Computed values

formula & symmetry & case & method & remark & result \\
\hline
missing oxygen atom in amorphous In-Sn oxide with an In-to-Sn atomic ratio of 5:1 & - & mean value over the sites & r²SCAN & a learned potential made the glass; not checked against measurements; the RPA puts such levels lower in energy; some of its traps are shallow in r2SCAN, and may ionise in a larger cell; leaves out sites that trap nothing; at some sites another trap is over 1 eV lower & (2+/0) transition level below the conduction band -0.87 eV; E_C − ε(+2/0) after any downhill hop in each charge state -1.12 eV; trap depth of ε(+2/0) below the CBM, no hop between the two charge states -0.74 eV \\
*RhH(CO)₄ → *RhH(CO)₃ + *CO on Rh(111) (CO precoverage 7.9 nm⁻²) & - & simulation cell of 1.01 nm² in the surface plane & r²SCAN+rVV10//rev-vdW-DF2 & the same calculation in rev-vdW-DF2 missed its lab check on clean surfaces' barriers; the saddle has no imaginary mode on a rigid slab; the slab's lower magnetic state isn't used & transition-state energy referenced to the vapor-phase reactant -3.28 eV; ΔΔE_TS (covered − clean, each vs. gas phase) 0.87 eV \\
amorphous gallium zinc oxide with an atomic Ga:Zn ratio of 1:2 & - & O atom (neighbours Zn at 1.89 Å (which has 3 O), Zn at 1.98 Å (4 O), Zn at 2.08 Å (4 O), Zn at 2.12 Å (4 O)), pristine, quenched model 4, 1 eV broadening, energies calibrated against the measured ZnO peak & r²SCAN with a full core hole & not checked against measurements; a learned potential made the glass & X-ray absorption cross-section σ at O K-edge peak 1 of 4 1.01 Mb; cross section at the 2nd of 4 maxima in the O K-edge NEXAFS 0.77 Mb; peak absorption cross section σ_peak at the oxygen K edge (3rd peak out of 4) 0.55 Mb; photoabsorption cross-section σ at O K-edge peak 4 of 4 0.48 Mb \\
(001) face of silicon (2×1 structure, rest of the surface covered with H) & - & band of the bend of SiH bonded to three Si (4 modes per cell) at the reacting site after the step Cl* + H* → HCl(g) (with one atom from each of two neighbouring top atoms that aren't dimerised (SiH-Cl and SiH-H); each site atom also has an outer H), lateral cell size 2.4 nm² & rev-vdW-DF2 & not checked against measurements; the product may have lower forms & surface-normal component of the infrared intensity per cell 0.4 km/mol \\
amorphous indium zinc oxide with an atomic In:Zn ratio of 1:1 & - & O atom (bonded to 2 In and 2 Zn; 3.61 Å from the defect) at interstitial H (charge -1; as H on metal; nearest metals Zn at 1.6 Å, Zn at 1.7 Å, In at 3.3 Å, Zn at 3.5 Å and In at 3.6 Å) & r²SCAN & such values missed their lab check; a learned potential made the glass; usually not the lowest form at this charge & ¹⁷O NMR quadrupolar coupling parameter C_Q -3.01 MHz; electric field gradient asymmetry parameter 0.59 \\
hafnium interstitial in amorphous Ir₄₅Ta₅₅ & - & relaxed from the largest voids, site-averaged & RPBE on r²SCAN geometries & not checked against measurements; a learned potential made the glass & solution energy with respect to elemental bulk Hf 0.36 eV; solution energy at the easiest hop's saddle against bulk Hf 1.75 eV \\
the reaction Ni(EtCp)2* → Ni(EtCp)* + (EtCp)* on Al/Ni-terminated NiAl(110) precovered with 2.4 (EtCp) per nm² & - & 1.64 nm² cell & rev-vdW-DF2 & this method missed its lab check on clean surfaces' barriers; the layer rearranges into a higher form than its reference, and a lower one may exist; the search may have missed a lower arrangement of the layer; DFT didn't follow the whole path; the saddle is mainly another motion than the bond's breaking; the clean surface's value is doubtful & ΔΔE_TS (covered − clean, each vs. gas phase) 1.74 eV \\
cuprous oxide & No. 224 & chlorine substitutional on oxygen, overall spin moment 1 μB when the defect charge is 0, 0 μB when it is -1, metastable arrangement when it is -1 & r²SCAN & it has rearranged away from the named sites; one charge is never the lowest (negative U); such energies were too low in their lab check & vertical absorption energy for exciting an electron from the defect at charge -1 to the conduction band 0.31 eV; vertical luminescence energy for valence-band hole capture, initial defect charge -1 0.48 eV; E_abs for hole photoemission to the valence band from q = 0 (vertical) 0.77 eV \\
As vacancy close to the interface between Al₂O₃ and the As-terminated In₀.₅Ga₀.₅As(001) surface & - & interface 1, upper (001) surface of In₀.₅Ga₀.₅As, As-terminated, adjoining Al₂O₃: site 3.8 Å within In₀.₅Ga₀.₅As, bonded to 2 Ga + 2 In & r²SCAN & one site in one model; includes a wider rearrangement of the stack; not converged with the cell's size; the same calculation in HSE06 missed its lab check & effective correlation energy U_eff at charge state 0 -0.16 eV; effective correlation energy U_eff at charge state -1 0.36 eV \\
amorphous indium zinc oxide with an atomic In:Zn ratio of 5:1 & - & In atom (bonded to 5 O; 3.45 Å from the defect) at interstitial H (charge -1; as H on metal; nearest metals Zn at 1.7 Å, In at 2.2 Å, In at 2.4 Å, Zn at 3.1 Å and In at 3.1 Å) & r²SCAN & not checked against measurements; a learned potential made the glass; usually not the lowest form at this charge; includes a lasting rearrangement of the glass; without the cell's charged background, about 0.2 eV higher per unit of positive charge; with the core hole its sign may differ & initial-state In 1s core-level shift (CLS) from the mean In binding energy in the defect-free film 0.21 eV; In 1s binding energy shift in the initial-state approximation, relative to the same atom without the defect 0.24 eV \\
gaseous GeH2(NMe3) & - & name: dihydrido(trimethylamine)germanium & G0W0@ωB97X-D3(BJ)//ωB97X-D3(BJ) & - & negative of the energy of occupied level 7 relative to vacuum, counted from the highest, degenerate levels grouped 15.2 eV; negative of the energy of occupied level 8 relative to vacuum, counted from the highest, degenerate levels grouped 16.9 eV; negative of the energy of occupied level 9 relative to vacuum, counted from the highest, degenerate levels grouped 17.9 eV \\
the reaction HBr* → Br* + H* on Mo(321) precovered with 7.2 Br per nm² & - & 1.11 nm² cell & RPBE//rev-vdW-DF2 & not checked against measurements & reaction energy relative to isolated adsorbed species, without coadsorbate interactions -1.99 eV \\
transition state in the aqueous cleavage of the Si-H bond of Si(SiH3)3-H (a cluster model of silicon) by water & - & 6 further explicit waters, in pure water, direct path with no adduct; at this point: Si-O forms, Si-H breaks and 4 H transfers & B3LYP-D4/C-PCM & - & Si(central)–H(leaving) bond length 1.829 angstrom; magnitude of the imaginary wavenumber 631 cm^-1; internuclear distance of the nascent Si–O bond 1.788 angstrom; angle between the incoming and leaving groups at the reaction center 171 degrees \\
AlTiN₂ & No. 141 & Brᵢ diffusion, relaxed state Br sitting on a N site, N expelled, highest migration saddle in the (001) plane, Br surrounded by 2 Al, 4 N and 3 Ti, host N atoms moved off lattice positions & r²SCAN & - & minimum Br-Al distance 2.16 angstrom; minimum Br-N distance 2.18 angstrom; minimum Br-Ti distance 2.24 angstrom; Br–vacancy distance (vacancy on the nearest ideal N site) 0.80 angstrom \\
amorphous In-Ga-Zn-O (In:Ga:Zn = 3:2:1) & - & O atom (bonded to 2 In and 1 Ga; 3.43 Å from the defect) at an O vacancy (charge +2; the missing O was bonded to 1 In and 2 Ga; nearest metals In at 1.9 Å, Ga at 2.2 Å, Ga at 2.7 Å, Ga at 3.4 Å and Ga at 3.5 Å) & LAK on r²SCAN geometries & such values missed their lab check; a learned potential made the glass; includes a lasting rearrangement of the glass & ¹⁷O NMR quadrupolar coupling parameter C_Q 5.12 MHz \\
4H-silicon carbide & - & calcium substitutional on carbon, 4H, Ca on the C(h) site, relaxed off-center, q = +3, 1 unpaired electron, 1×10²⁰ cm⁻³, no free-carrier scattering & PBEsol (partly with r²SCAN force constants) + T-matrix and Boltzmann transport & the same calculation in r2SCAN missed its lab check on dopants that give free carriers; the defect's scattering is probably a little low; leaves out scattering by the defect's spin or reorientation; rough, as its electronic state depends on the k-points & average phonon-defect relaxation rate 1/τ at 2 THz, force-constant change only 1.2 ns⁻¹; average phonon-defect relaxation rate 1/τ at 3 THz, force-constant change only 23 ns⁻¹; average phonon-defect relaxation rate 1/τ at 4 THz, force-constant change only 160 ns⁻¹; average phonon-defect relaxation rate 1/τ at 6 THz, force-constant change only 150 ns⁻¹; average phonon-defect relaxation rate 1/τ at 8 THz, force-constant change only 200 ns⁻¹; average phonon-defect relaxation rate 1/τ at 12 THz, force-constant change only 170 ns⁻¹ \\
AlH3(N(CH3)3) adsorbed on Al-terminated γ-TiAl(110) precovered with 6.6 I per nm² & - & simulation cell of 1.37 nm² in the surface plane & rev-vdW-DF2 & the layer rearranges into a higher form than its reference, and a lower one may exist; it may split as it lands; may include a further rebuilding of the surface & Bader net charge Q_ads -0.09 e; change in surface work function after adsorption -1.00 eV; highest harmonic wavenumber of the adsorbate 3059 cm^-1 \\
rutile tin dioxide & - & technetium substitutional on tin, M_tot = 2 μ_B at q = +1, M_tot = 3 μ_B at q = 0 & r²SCAN & such values missed their lab check & Franck–Condon relaxation energy in charge state +1 after a vertical transition from charge state 0 0.72 eV; Huang–Rhys factor in charge state +1, starting from the geometry of charge state 0 12; ħΩ (charge +1, +1/0 configuration coordinate) 53 meV; Franck–Condon relaxation energy in charge state 0 after a vertical transition from charge state +1 0.77 eV; Huang–Rhys factor in charge state 0, starting from the geometry of charge state +1 12; ħΩ (charge 0, +1/0 configuration coordinate) 55 meV \\
hafnium silicate & No. 141 & nitrogen–yttrium defect pair (N_O–Y_Hf), charge 0, spin 1, about Cs symmetry, nucleus: Hf with 7 O at 2.04 to 2.30 Å and 1 N at 2.23 Å, 2.23 Å from the atom with the most spin & DD-PBE0 on HSE06 geometries & - & Voronoi spin population of the atom -0.017 electrons \\
wurtzite aluminum nitride & - & carbon–gallium defect pair (C_N–Ga_Al), charge 0, spin 1/2, about C1 symmetry, nucleus: Ga with 1 C at 1.93 Å and 3 N at 1.95 to 1.96 Å, part of the defect, 1.93 Å from the atom with the most spin & DD-PBE0 on HSE06 geometries & - & nuclear quadrupole coupling constant (NQCC) of gallium-69 -26.4 MHz; Voronoi spin population of the atom -0.002 electrons \\
interstitial O in amorphous In-Ga-Zn oxide (In:Ga:Zn = 1:4:1) & - & mean over sites & HISS & a learned potential made the glass; not checked against measurements; it may sooner change its charge at some sites; a lower hop is often missed & lowest single-hop barrier (charge -2, the spare oxide ion moves on) 0.99 eV \\
bare amorphous Al2O3 & - & surface Al atom (bonded to 3 O, and to C of the adsorbate; 0.1 Å below the adsorbate-free surface's top heavy atom) beside intact adsorbed AlMe3, coverage 0.90 per nm² & r²SCAN+rVV10 & one small patch, and a learned potential made the glass; at best metastable, as a reacted form is lower & shortest Al–O bond length 1.70 angstrom; longest Al–O bond 1.79 angstrom; Al–C(ads) bond length 2.05 angstrom \\
rutile TiO2 & P42/mnm & Hg on Ti's site, net spin 0 μB at charge 0 and 1 μB at charge -1, in a metastable form at charge 0 & r²SCAN & one charge is never the lowest (negative U); depends on the cell's size; such values missed their lab check & Franck–Condon relaxation energy in charge state 0 after a vertical transition from charge state -1 0.64 eV; Huang–Rhys factor in charge state 0, starting from the geometry of charge state -1 11; ħΩ (charge 0, 0/-1 configuration coordinate) 47 meV; Franck–Condon relaxation energy in charge state -1 after a vertical transition from charge state 0 0.83 eV; Huang–Rhys factor in charge state -1, starting from the geometry of charge state 0 15; ħΩ (charge -1, 0/-1 configuration coordinate) 47 meV \\
cubic indium oxide & - & zirconium–vacancy defect pair (Zr_In–V_In), charge -1, spin 1/2, on the In site with 6 O at a mean 2.18 Å and the In site with 6 O at a mean 2.19 Å, about C1 symmetry, nucleus: O with 4 In at 2.14 to 2.27 Å, 2.67 Å from the atom with the most spin & PBEsol on HSE06 geometries & this charge is never the stable one & Fermi contact hyperfine coupling a_iso of ¹⁷O -0.71 MHz; anisotropic part b of the ¹⁷O hyperfine interaction (A∥ = a_iso + 2b) -10.5 MHz; ¹⁷O quadrupolar coupling constant C_Q 1.76 MHz; Voronoi spin population of the atom 0.062 electrons \\